First-principles data

- CaCuAuGeS4 (C2): PET-OMAD-S+D3(BJ) (machine-learned potential) Hill shear modulus 18.43 GPa, Young's modulus E in the Hill approximation 49.96 GPa, ν_VRH 0.356, polycrystalline longitudinal sound velocity 3.879 km s⁻¹, shear sound speed (polycrystalline) 1.835 km s⁻¹, elastic-constant Debye temperature T_D 230.3 K